Calculated properties

Task: estimate the MACE-MPA-0 (machine-learned potential) result for InAlLa2Mg4O2 [I4/mmm, tetragonal].
Answer: elastic stiffness constant C44 50.00 GPa, Poisson's ratio from the Hill-averaged bulk and shear moduli 0.196, longitudinal sound velocity vl (polycrystalline) 5.017 km s⁻¹, isotropic aggregate VS 3.084 km s⁻¹ and elastic Debye temperature θD 373.2 K

Q: What does r2SCAN+D4 give for In4As2PSb [I-4, tetragonal]?
A: The atomic volume is 29 Å3/atom.